[r²SCAN] 4H-SiC, substitutional Sc impurity at the Si site complexed with a substitutional vanadium impurity at the Si site, Si_k–Si_k site pair, M(q = +1) = 1 μ_B, M(q = 0) = 0 μ_B, with the q = 0 state metastable (remark: one charge would lose its carrier to a band; such energies were too low in their lab check): vertical optical emission energy, conduction band to defect, charge +1 before capture = 2.43 eV, vertical optical transition energy for hole ionization at q = +1 = 0.18 eV
[DD-r2SCAN] HfZrO4 (space group Pc), Mg_Hf-V_O pair, O site, CN = 2 Hf + 1 Zr, ⟨d⟩ = 2.11 Å, M = 0 μB (q = +2) and 1 μB (q = +1) (remark: one charge is never the lowest (negative U); from an extrapolated curve; such values missed their lab check): relaxation energy in charge state +2, from the equilibrium geometry of charge state +1 = 2.84 eV, relaxation energy in charge state +1, from the equilibrium geometry of charge state +2 = 4.57 eV
[r²SCAN] ZnTe, Al_Zn-H_i pair, 0 charge state, C_3v configuration: Al-H bond distance at the defect in the 64-site cell with one k-point = 1.607 angstrom, total spin magnetic moment = 0 μ_B
[r2SCAN+rVV10] TiN(111), with a full layer of O in the places of the next N, and H on one O in three, band of the O-H stretch of hydrogen-bonded OH bonded to three Ti (the lower in wavenumber of 2 such; one mode per cell) at the reacting site after the step O-H* + MoO2Cl2 → O-MoO2Cl* + HCl, 0.9 nm² cell (remark: such values missed their lab check in r2SCAN+rVV10; an idealized termination; the product may have lower forms): vibrational frequency in the harmonic approximation = 3431 1/cm, harmonic frequency of the deuterated isotopologue (D replacing H) = 2499 1/cm
[HSE06] zinc-blende GaP (space group F-43m), Ga on P's site, charge 0, spin 1, about C3v symmetry, nucleus: Ga with 4 P at 2.35 to 2.36 Å, 6.05 Å from the atom with the most spin, mean of 3 alike (remark: the ground state is unsure; the isotropic part lacks core polarization): gallium-69 contact hyperfine constant = 11.4 MHz, anisotropic part (A∥ − a_iso)/2 of the ⁶⁹Ga hyperfine interaction = 1.75 MHz
[PBEsol on r2SCAN geometries] Li-for-W substitution in amorphous WSi2, mean value over the sites sampled (remark: not checked against measurements; a learned potential made the glass; some hops don't start from their lowest state; sites were chosen for an easy hop of the host's atom): energy gained on bringing a W vacancy from far away to a neighbouring site = 0.13 eV, Em into a neighbouring V_W = 0.66 eV, activation energy of the vacancy hop relative to that of W itself (difference in barriers minus vacancy binding) = -2.00 eV
[r²SCAN] Ga7AlAs8 (space group F-43m), Fe on Ga's site, an ordered alloy, on the 24g site with 4 As neighbours at a mean 2.46 Å: nearest-neighbour distance dNN of Fe (neighbour: As), charge 0 = 2.42 angstrom, Fe off-site displacement, q = 0 = 0.02 angstrom, nearest-neighbour distance dNN of Fe (neighbour: As), charge -1 = 2.42 angstrom, Fe off-site displacement, q = -1 = 0.03 angstrom
[HSE06 ΔSCF on r2SCAN geometries] amorphous 3:2:1 indium-gallium-zinc oxide, Ga atom (with a share of the trapped electrons; neighbours O at 1.89, 1.90 and 1.90 Å; nearest metal Zn at 2.65 Å; 2.68 Å from the defect) at interstitial H (charge -1; as a hydroxyl; nearest metals In at 2.6 Å, In at 2.6 Å, Ga at 2.7 Å, In at 2.7 Å and Ga at 3.0 Å) (remark: not checked against measurements; a learned potential made the glass; it may ionize in a larger cell; metals trap two of the electrons, and in HSE06 such forms are almost never as stable as charge +1; without the cell's charged background, about 0.2 eV higher per unit of positive charge): XPS chemical shift ΔEb of the Ga 2p level relative to its mean in the defect-free film = -1.56 eV
[HSE06] cubic ZnS, Al_Zn-V_S pair, minimum-energy configuration at every charge state (remark: the pair may not be bound; not checked against measurements): ΔE_form at ε_vol = -1.5% (hydrostatic), q = +3, EF at VBM = 208 meV, ΔE_form at ε_vol = +1.5% (hydrostatic), q = +3, EF at VBM = -207 meV, ΔEf at -2% biaxial strain in the (001) plane, lowest-energy defect orientation, q = +3, EF = E_VBM = 367 meV, ΔEf at +2% biaxial strain in the (001) plane, lowest-energy defect orientation, q = +3, EF = E_VBM = 28 meV, strain-induced shift in formation energy for the lowest-energy defect orientation, uniaxial stress along [110], -1% strain, q = +3, EF = E_VBM = 174 meV, strain-induced shift in formation energy for the lowest-energy defect orientation, uniaxial stress along [110], +1% strain, q = +3, EF = E_VBM = 9 meV
[PBEsol on HSE06 geometries] GaN, In_Ga-F_i pair, charge 0, spin 1/2, about C1 symmetry, nucleus: Ga with 4 N at 1.93 to 1.99 Å and 1 F at 2.01 Å, 1.99 Å from the atom with the most spin (remark: this charge is never the stable one; the isotropic part lacks core polarization): gallium-69 contact hyperfine constant = -51.5 MHz, anisotropic part (A∥ − a_iso)/2 of the ⁶⁹Ga hyperfine interaction = -0.91 MHz
[HSE06 on r2SCAN geometries] amorphous Ga-Zn mixed oxide with a molar Ga-to-Zn ratio of 1:5, Zn atom (bonded to 5 O; to 4 O without the defect; 3.72 Å from the defect) at an O vacancy (charge +2; the missing O was bonded to 4 Zn; nearest metals Zn at 1.6 Å, Zn at 1.9 Å, Zn at 2.2 Å, Zn at 2.5 Å and Zn at 3.1 Å) (remark: such values missed their lab check; a learned potential made the glass; includes a lasting rearrangement of the glass): electric quadrupole interaction constant C_Q(⁶⁷Zn) = -9.8 MHz
[r2SCAN ΔSCF on r2SCAN+rVV10 geometries] Si0.5Ge0.5(100) with Si–OH and Ge–H on every dimer, alternating sides along the dimer row, F atom (in C4F6; bonded to C; F-C 1.31 Å; one of 3 alike) of reacted hexafluorobutadiene (inserted into a surface Ge-Si bond), areal coverage of 0.82 per square nanometer (remark: not checked against measurements; one random arrangement of the alloy; other products may be lower; less sure, as electrons probably drifted into a level that the hole pulls down): core-level F 1s binding-energy shift relative to F bonded to C in gaseous C4F6, a mean over 6 such atoms = -1.40 eV, fluorine 1s shift, final-state (screening) part, relative to F bonded to C in gaseous C4F6, averaged over 6 such atoms = -1.27 eV
[r2SCAN+rVV10] wurtzite AlN co-doped with Li (8.33% of cation sites) and P (8.33% of cation sites), cell relaxed to zero stress, single Al40Li4P4N48 SQS, all units switched together via the layered hexagonal phase: transition-state volume per cation = 19.35 Å^3, axial ratio c/a of the saddle-point configuration = 1.292, computed bandgap (at the transition state) = 2.08 eV
[r2SCAN ΔSCF on r2SCAN+rVV10 geometries] SiO2(101) (α-cristobalite, single SiOH: 4.9 nm⁻²), O atom (in CHNiO2; bonded to C and Ni; one of 2 alike) of the adsorbed product of the step O-Ni(C5H5)* + HCOOH → O-Ni(O2CH)* + CpH (earlier: NiCp2 binds at O-H and loses Cp as CpH), areal coverage of 0.61 per square nanometer (remark: its lab check passed, but had no case like this; the product may have lower forms): O 1s BE (vs. E_vac of the adsorbate-free surface, one-point calibration to experiment) = 538.07 eV, O 1s binding energy shift relative to the substrate peak = 0.10 eV, initial-state part of BE(O 1s) − BE(substrate O 1s) = 0.23 eV, relaxation contribution to the O 1s chemical shift with respect to the substrate peak = -0.13 eV
[r²SCAN] RuAl (space group Pm-3m), Sb migration by the vacancy mechanism, on Al's site, paired with a vacancy of Al (remark: this method missed its lab check; a structure wasn't relaxed in its final electronic state; the vacancy wasn't relaxed in its final electronic state): activation energy of diffusion at a fixed vacancy concentration = 3.33 eV
[TASK on r2SCAN geometries] Be-substituted BP (F-43m, B-site dopant fraction 3.12%, dopant concentration 1.3×10²¹ cm⁻³), regularly spaced neutral dopants, constrained to the pristine r2SCAN cell, no SO coupling (remark: not checked against measurements): band velocity at EF normalised to the undoped value after correction for band folding by the dopant array = 0.98, Bloch character of the unfolded band at the Fermi energy = 91 %, beryllium admixture in the band at the Fermi energy = 3.2 %, pre-doping band weight on the replaced atom at EF = 1.3 %
[rev-vdW-DF2] reaction Rh(cyclo[CH2CH2CHCHCH2CHCHCH])(acac)* → Rh(acac)* + cyclo[CH2CH2CHCHCH2CHCHCH]* on Rh(100), acac: acetylacetonate (remark: this method puts whole depositions too far uphill): ΔE_rxn (species adsorbed separately) = -0.28 eV
[r2SCAN-D4//ωB97X-D3(BJ)] gas-phase dissociative ionization e⁻ + P(iPr)3 → P(iPr)2 + iPr⁺ + 2 e⁻ (remark: not checked against measurements): minimum energy thermochemically required for the reaction at 0 K = 9.83 eV
[HSE06 on r2SCAN geometries] cubic BN (F-43m) with Ge on 1.56% of the N sites (1.3×10²¹ cm⁻³), periodic array of neutral dopants, at the undoped r2SCAN lattice, site symmetry 3m, no spin-orbit coupling (remark: not checked against measurements; another form is close in energy, and other methods may prefer it): unfolded valence-band dispersion velocity relative to the undoped valence band, at the energy where one hole per dopant would be accommodated = 0.85, spectral weight remaining in the unfolded VB where the Fermi level would lie for one hole per dopant = 83 %, atom-projected Ge fraction of the valence band at EF for a hole density equal to the dopant density = 1.1 %, undoped valence-band weight on the to-be-substituted atom at EF for a hole density equal to the dopant density = 1.3 %
[rev-vdW-DF2] a 6-atom Rh cluster on bare monoclinic WO3(001), lowest form found, unreacted with the surface (remark: the same calculation in r2SCAN+rVV10 missed its lab check; the program warned about an electronic state): per-atom dissociation energy of the supported cluster into isolated adatoms = 0.91 eV, per-atom energy with the bulk metal as zero = 1.82 eV, average energy per atom needed to remove all atoms of the cluster from the surface to vacuum as free atoms = 4.29 eV, splitting energy into 4-atom + 2-atom adsorbed clusters = 2.87 eV, splitting energy into 3-atom + 3-atom adsorbed clusters = 3.21 eV
[rev-vdW-DF2] the reaction H2O2* → 2 OH* on Ir(111) precovered with 7.8 CO per nm², 1.03 nm² cell (remark: this method missed its lab check on clean surfaces' barriers; the layer rearranges into a higher form than its reference, and a lower one may exist; any barrier to entering the layer is left out): energy of the activated complex relative to the reactant in the gas phase = -0.31 eV
[harmonic transition-state theory on rev-vdW-DF2] Co(PF3)3(a) → Co(PF3)2(a) + PF3(a) on the cobalt (0001) surface (remark: this method missed its lab check on barriers; a bond is so stretched that an adsorbate may be little more than its pieces; a ligand is bound by another atom than usual): 200 °C forward rate constant, log10(k/s⁻¹) = 8.6, 300 °C forward rate constant, log10(k/s⁻¹) = 9.3, 400 °C forward rate constant, log10(k/s⁻¹) = 9.7, log10 of the backward rate constant in site⁻¹ s⁻¹ at 300 °C and unit coverages = 7.7
[PBEsol ΔSCF on HSE06 geometries] HfO2/SiO2 on Si0.75Ge0.25(001) pseudomorphically strained to Si, Si atom (bonded to 1 H at 1.48 Å, 2 Si at 2.35 Å and 1 Ge at 2.39 Å; bonded to the added H; 1.6 Å into the Si0.75Ge0.25 from the Si0.75Ge0.25/SiO2 interface at the channel's upper face) at a Si vacancy with added 2 H (charge -1; spin moment 1 μB; 2.5 Å into the Si0.75Ge0.25 from the Si0.75Ge0.25/SiO2 interface at the channel's upper face) in a stack (remark: atoms' shifts narrowly missed their lab check; one small model of the interface; the alloy is an ordered stand-in; the frozen core made Si's shifts 12% too large in test molecules): ΔE_init(Si 2p) relative to the mean binding energy inside defect-free Si0.75Ge0.25 = -0.70 eV, Si 2p core-level shift due to final-state screening, measured from the interior average of the Si0.75Ge0.25 with the defect absent = 0.29 eV
[r2SCAN+rVV10] otherwise clean Si0.25Ge0.75(001)-2×1, band of the bend of SiH bonded to three Ge (2 modes per cell) at the reacting site before the step H* + H* → H2(g) (at neighbouring atoms of two dimers in one row (Si-H and Si-H)), 2.5 nm² cell (remark: not checked against measurements): IR intensity per cell with the field normal to the surface = 0.1 km/mol
[HSE06 on r2SCAN geometries] an extra Mo atom in densified amorphous SiO2, charge 0, mean over cells (remark: not checked against measurements; the glass is a bond-switching model): migration barrier over 10 Å from the lowest-energy site = 2.50 eV
[PBEsol on r2SCAN geometries] NiSi2 (space group Fm-3m), point defect Sb_Ni, chemical-potential range limited by precipitation of the pure elements or by vacancies forming spontaneously, without other compounds as competing phases (remark: not checked against measurements): dissolution energy of Sb from bulk Sb (Ni-rich) = 5.58 eV, dissolution energy of Sb from bulk Sb (Si-rich) = 4.22 eV
[r²SCAN] Ti3SiC2 (space group P6_3/mmc), vacancy-mediated migration of Zn, replacing silicon, with a silicon-site vacancy as its partner: QB(Zn, TS) from Bader charge analysis = -0.85 e, Zn magnetic moment at the saddle point = 0 μ_B, V_rel (saddle point) = 4.0 Å^3, d_min(Zn-Si) at the TS = 2.40 angstrom, d_min(Zn-Ti) at the TS = 2.51 angstrom
[HSE06] defect complex of Fe_Ga and H near the interface of amorphous HfO2 on amorphous InGaZnO4, 2.9 Å from interface 1 on the amorphous InGaZnO4 side (remark: one site in one model; shallow levels aren't counted): stable defect charge at EF − EV = 0, with EV that of a-InGaZnO4 = 2 e, equilibrium defect charge in the n-type limit, EF = EC of amorphous InGaZnO4 = 1 e
[r²SCAN] amorphous In-Ga-Zn oxide (In:Ga:Zn = 5:1:3), O atom (bonded to 3 In and 1 Ga; 3.04 Å from the defect) at an O vacancy holding two H (charge +2; as one H on metal and a hydroxyl; the missing O was bonded to 2 In and 2 Zn; nearest metals In at 1.9 Å, Zn at 2.1 Å, Zn at 2.2 Å, In at 2.6 Å and Zn at 3.7 Å) (remark: not checked against measurements; a learned potential made the glass; without the cell's charged background, about 0.2 eV higher per unit of positive charge; with the core hole its sign may differ): initial-state O 1s core-level shift (CLS) from the mean O binding energy in the defect-free film = -0.15 eV, initial-state O 1s core-level shift (CLS) from the same atom's binding energy in the pristine structure = 0.16 eV
[r²SCAN] amorphous 2:1:2 indium-gallium-zinc oxide, O atom (bonded to 1 In and 2 Ga; 3.70 Å from the defect) at interstitial H (charge +1; as a hydroxyl; nearest metals Ga at 2.5 Å, Ga at 2.5 Å, Zn at 2.6 Å, In at 2.7 Å and In at 2.7 Å) (remark: not checked against measurements; a learned potential made the glass; includes a lasting rearrangement of the glass; without the cell's charged background, about 0.2 eV higher per unit of positive charge; with the core hole its sign may differ): initial-state O 1s core-level shift (CLS) from the mean O binding energy in the defect-free film = 0.09 eV, initial-state O 1s core-level shift (CLS) from the same atom's binding energy in the pristine structure = 0.02 eV
[ωB97M-V/SMD//B3LYP-D4] Si-H bond of Si(SiH3)2F-H, a cluster model of Si, cleaved in water by OH⁻ with N(CH3)4⁺, 3 more waters included explicitly, 1 mol dm⁻³ etchant with its components already associated, proceeds associatively (remark: this method missed its lab check): electronic part (gas phase) of the Gibbs activation barrier at 25 °C = 74.0 kJ/mol, continuum solvation contribution to ΔG‡ at 25 °C = -8.1 kJ/mol, ZPE correction to the activation free energy at 25 °C = -14.6 kJ/mol, thermal enthalpy component of the free energy barrier at 25 °C = -3.2 kJ/mol, −TΔS contribution to ΔG‡ at 25 °C = 5.0 kJ/mol
[PBEsol on r2SCAN geometries] ZrB2 (space group P6/mmm), point defect Cd_B, chemical-potential range limited by precipitation of the pure elements or by vacancies forming spontaneously, without other compounds as competing phases (remark: not checked against measurements; may not be converged with the cell's size): dissolution energy of Cd from bulk Cd (Zr-rich) = 4.63 eV, dissolution energy of Cd from bulk Cd (B-rich) = 6.25 eV